Simulation summary

r2SCAN+rVV10 gives Al(111) + 7.3 S/nm² (adsorbed on the bare surface) (0.83 nm² slab cell) (remark: a rebuilt layer, which a real surface needn't reach; from a provisional projection) a mean ICOHP of the intact back bonds to Al before the modification (lifted surface Al bonded to 4 S of the added atoms) of -2.22 eV and a mean ICOHP of the intact back bonds to Al after the modification (lifted surface Al bonded to 4 S of the added atoms) of -0.46 eV.